Simulation summary

## Nb2FeB2 (P4/mbm)
Meep, on r²SCAN results
WGP ER (λ = 365 nm): 35.1 dB
transmission of the wire grid at 365 nm: 64 %

## OsGa3 (P4_2/mnm)
r²SCAN results
calculated density: 9.30 g/cm³
energy above the convex hull of competing phases: -144 meV atom⁻¹
cohesive energy per atom: 4.45 eV per atom